Calculated properties

Al3 As2 Sb1 in P3m1, tin atom occupying an antimony lattice site (SnSb), substitution level 1/4 | mBJ (remark: doubtful: the moment doesn't fit the electron count, so bands are partly filled on this k-mesh) | net spin magnetization integrated over the cell 0.556 μB | maximum local spin moment 0.194 μB
γ-GaSe in R3m, neutral Ga-on-Se antisite (site 1 of 2), under +2% of biaxial strain in the (0001) plane, 28-atom cell | HSE06+D4 | net spin magnetization integrated over the cell 1 μB | maximum local spin moment 0.101 μB